reaction Rh(EtCp)(cod)* → Rh(EtCp)* + cod* on Rh(211) precovered with 1.1 (EtCp) per nm², 1.78 nm² cell, cod: 1,5-cyclooctadiene
functional: optB88-vdW//rev-vdW-DF2
remark: the same calculation in rev-vdW-DF2 missed its lab check on clean surfaces' barriers; an adsorbate's ring lies on the surface, and has nearly left its metal; DFT didn't follow the whole path
Ea from the adsorbed reactant: 0.34 eV